Task: estimate the DFT (r2SCAN) result for rhombohedral Yb<sub>2</sub>Zn<sub>17</sub> (space group R-3m).
Answer: shear modulus 48.9 GPa, Young's modulus 124 GPa, Poisson ratio 0.26, density 8.21 g/cm³, hydrostatic bulk modulus 86.4 GPa and universal anisotropy index 0.08